First-principles data

## YAsO [Cm], S_O, substituted fraction x = 1/10
r²SCAN results
remark: doubtful: it includes the strain energy of another functional's geometry
substitution energy: 4.61 eV

## ScIn2GaN4 [Cm], (010) surface, 6.4 Å film
GGA-PBEsol results
ionization energy: 4.45 eV